Simulation summary

[r2SCAN ΔSCF] orthorhombic Hf0.5Zr0.5O2 between TiN(111) electrodes with 5.6 more O per nm², Ti atom (bonded to 3 N at 2.08 to 2.23 Å, 1 C at 2.09 Å and 2 O at 2.18 to 2.19 Å; bonded to the added C; in the electrode's outer plane that the polarization points away from) at C on O's site (1.4 Å outside the electrode's outer plane that the polarization points away from) in a stack (remark: atoms' shifts narrowly missed their lab check; one small model of the interface; the oxide has a head-to-head domain wall): Ti 2p chemical shift relative to the same atom in the absence of the defect = -0.02 eV
[LAK ΔSCF on r2SCAN geometries] TiN(001)/amorphous SiO2/TiN(001) with an excess of 1.7 O atoms nm⁻², Ti atom (bonded to 4 N at 2.08 to 2.12 Å; 2.1 Å from the defect's centre; 2.1 Å into the electrode from the electrode's outer plane) at an N vacancy (4.2 Å into the electrode from the electrode's outer plane) in a stack (remark: atoms' shifts narrowly missed their lab check; one small model of the interface): Ti 2p chemical shift relative to the same atom in the absence of the defect = -0.42 eV